LDA predicts that rhombohedral ScInN2 (space group R3m) (-0.5% (0001) biaxial strain) has a ΔE vs. the undeformed cell of 0.640 meV/atom and an average in-plane stress (σ_xx + σ_yy)/2 (tensile > 0) of -1.420 GPa.

PBEsol gives LuInO3 (space group Imma) a Debye temperature (elastic) of 330.0 K.

PBEsol gives orthorhombic In2Al2N3P (space group Pmm2) an electronic density of states near the Fermi level (within about 0.2 eV) of 0.083 states/eV per atom.

vdW-DF3-opt1 predicts that tetragonal K2Mg2PBi (space group P4mm) has a theoretical band-gap energy of 0.67 eV.

PBEsol predicts that cubic BaY2O4 (space group Fd-3m) has an effective mass of electrons of 0.45 m_e.

r2SCAN+D3(BJ) gives TiSn3Se8 (space group P2/m) (+2.4% uniaxial strain along [100]) a V/N of 25.5 Å³/atom.

r2SCAN gives tetragonal PtAu2In (space group I-4m2) a ρλ perpendicular to the c-axis of 14.28 10⁻¹⁶ Ω m² and a c-axis resistivity–mean free path product of 7.897 10⁻¹⁶ Ω m².

revTPSS gives triclinic Mo2S2SeTe (space group P1) a theoretical band-gap energy of 0.65 eV.